Computed values

formula; symmetry; case; method; remark; mean distance from the Ag site to its 4 nearest neighbours [Å]
CsAgPdO2; C2/m; on the lattice of CsKPdO2; DFT-PBEsol; doubtful; 2.696
Ag2Al2SSe3; C2; -; DFT-r2SCAN; -; 2.644